DFT results

- reaction Ir(EtCp)(CO)2* + O* → Ir(CO)2* + cyclo[C(CH2CH3)(O)CHCHCHCH]* on Ir(111): harmonic transition-state theory on RPBE//rev-vdW-DF2 (remark: the saddle is only one stage's, and another may be higher; a lower path, on which other bonds change too, may exist; a much lower path may exist; DFT didn't follow the whole path) log10 of the forward rate constant in s⁻¹ (200 °C, per site at unit coverages) -2.3, log10 of the forward rate constant in s⁻¹ (300 °C, per site at unit coverages) 0.5, log10 of the forward rate constant in s⁻¹ (400 °C, per site at unit coverages) 2.4, log10 of the backward rate constant in s⁻¹ (300 °C, per site at unit coverages) -2.2
- pristine am-InGaZnO4 surface, surface Ga atom (bonded to 4 O, and to F of the adsorbate; 1.7 Å below the adsorbate-free surface's top heavy atom) beside intact adsorbed XeF2, coverage = 0.86/nm2: PBEsol ΔSCF on r²SCAN+rVV10 geometries (remark: its lab check passed, but had no case like this; one small patch, and a learned potential made the glass; at best metastable, as a reacted form is lower) core-level Ga 2p3/2 binding-energy shift (relative to the substrate's own line) 0.00 eV
- a-HfO2 slab with 6.7 surface OH per nm², reaction O-H* + HfCp(NMe2)3 → O-Hf(C5H5)(NMe2)2* + HNMe2 (HfCp(NMe2)3 = (cyclopentadienyl)tris(dimethylamido)hafnium) at a full inhibitor layer of pivalic acid (bound by tBuCOOH + OH* → C5H9O2* + H2O; 3.3 per nm²), less one molecule per cell,, A = 1.19 nm² per cell: ωB97M-V//r²SCAN+rVV10 (remark: not checked against measurements; one patch of a glass that a learned potential made) transition-state energy (relative to the separated reactants) 0.92 eV, activation barrier (from the adsorbed state) 2.19 eV, shift of the transition-state energy by the inhibitor (inhibited less uninhibited surface, each at its best site) 2.73 eV, reaction energy (from the separated reactants to the adsorbed products) -0.42 eV, reaction energy (from the separated reactants to the separated products) -0.55 eV
- Pca2_1 Hf0.5Zr0.5O2 (001) slab in vacuum (6 cation layers), H2O coverage of 3 per 26 Å² on each side, polar axis along [001], Hf and Zr on alternating planes, faces identified by the as-cut polarization: r²SCAN+rVV10 (remark: not checked against measurements; the film left that phase as it relaxed, and what it became depends on the search) effective coordination number in cation layer 1 (counted from the polarization's positive face) 7.5, effective coordination number in cation layer 2 (counted from the polarization's positive face) 6.1, effective coordination number in cation layer 3 (counted from the polarization's positive face) 6.5, effective coordination number in cation layer 4 (counted from the polarization's positive face) 6.5, effective coordination number in cation layer 5 (counted from the polarization's positive face) 6.1, effective coordination number in cation layer 6 (counted from the polarization's positive face) 7.5
- amorphous Si3N4 with 4.3 NH2 and 4.3 NH per nm², surface N atom (bonded to H and 2 Si, and to Hf of the adsorbate; donating an H bond to N; 0.9 Å below the adsorbate-free surface's top heavy atom) beside reacted HfBr4 (split into Br3Hf (on N) and Br (on Si)), coverage 0.86 per nm²: HSE06 ΔSCF on r²SCAN+rVV10 geometries (remark: its lab check passed, but had no case like this; one small patch, and a learned potential made the glass; the surface is metastable, as it has a lower form; other products may be lower) core-level N 1s binding energy (from the vacuum level of the adsorbate-free surface, calibrated to one measured line) 402.15 eV, core-level N 1s binding-energy shift (relative to the substrate's own line) 1.08 eV
- gaseous Pt(acac)2, name: bis(acetylacetonato)platinum: binary-encounter-Bethe (BEB) theory on Hartree-Fock orbitals with an ωB97M-V threshold (remark: not checked against measurements; Hartree-Fock's electronic state may differ from DFT's) electron-impact ionization rate coefficient (Maxwellian electrons, kT = 2 eV) 9.3e-16 m³/s, electron-impact ionization rate coefficient (Maxwellian electrons, kT = 3 eV) 6.4e-15 m³/s, electron-impact ionization rate coefficient (Maxwellian electrons, kT = 5 eV) 4e-14 m³/s, electron-impact ionization rate coefficient (Maxwellian electrons, kT = 10 eV) 2.1e-13 m³/s
- monoclinic (P21/c) ZrO2 with Cd on 6.25% of the cation sites and compensating vacancies on 3.12% of the O sites, stress-free, one quasi-random Zr30Cd2O62 cell: r²SCAN+rVV10 monoclinic angle 98.7 degrees, volume per cation site 35.34 Å³
- substitutional germanium on an tantalum site in a-Ta2N, average over sites: RPBE on r²SCAN geometries (remark: not checked against measurements; a learned potential made the glass) substitution energy (against bulk Ge and bulk Ta) 1.56 eV